r²SCAN predicts that a hexagonal C₂GeInMo₄(112̄0) slab (P6̄m2, hexagonal) (4.7 Å film) has a work function of 4.10 eV.

GGA-PBEsol gives an orthorhombic B₂Ir₂Y(010) slab (Fddd, orthorhombic) (9.2 Å film) a work function of 4.68 eV.

r²SCAN gives a rhombohedral Al₄Ge₂RhY(112̄0) slab (R3̄m, rhombohedral) (6.1 Å film) a work function of 4.36 eV.

r²SCAN predicts that a (100) surface slab of CaCu₄Mg₂ (about 8 Å thick (on the ordered crystal's own axes), with Ag for the outermost Cu) has a work function of 4.12 eV.